Calculated properties

At the r2SCAN+rVV10 level, a slab model of the monoclinic HfO2 (-111) surface (P21/c, free-standing, 6 cation layers) (bare, doped with 1 Nb for Hf and 1 N for O per 44 Å² cell, dopants in the middle layers) (remark: not checked against measurements) shows a solution energy (taking up monoclinic NbON and giving off monoclinic HfO2) of 0.566 eV per Nb and an absolute value of the change in the vacuum potential jump on dopant incorporation of 0.06 eV.